Simulation summary

Q: What does r²SCAN give for amorphous Ba0.5Hf0.27Ta0.23O1.615 (remark: a learned potential made the glass)?
A: The low-frequency dielectric constant is 14.4.

Q: What does r²SCAN with HSE06's shift give for amorphous Sn62In38 oxide (remark: a learned potential made the glass)?
A: The calculated Tauc-plot optical bandgap is 2.10 eV and the refractive index at 633 nm is 2.112.

Q: What does r²SCAN give for amorphous Fe55B32W13 (remark: a learned potential made the glass)?
A: The mass per unit volume is 9.376 g/cc, the mean coordination is 11.7, the average bond length is 2.442 Å and the ΔEf is 0.0238 eV per atom.

Task: estimate the r²SCAN+rVV10 result for amorphous HfOxNy (O:N = 50:50) (remark: a learned potential made the glass).
Answer: mass per unit volume 10.09 g/cc, Young's modulus E 163 GPa, average number of nearest neighbors per cation 5.90, average bond length 2.136 Å and ΔEf -2.68 eV per atom